Calculated properties

formula, space group, method, elastic shear modulus [GPa], Young's modulus [GPa]
orthorhombic Zn3AsTe2, Cmc21, r2SCAN+rVV10, 15, 40
TlAsTeO6, Imma, r2SCAN, 100, 244
monoclinic Zr3Sn2ON, P2/m, r2SCAN, 56, 148
W7S22, P1, r2SCAN+rVV10, 18, 47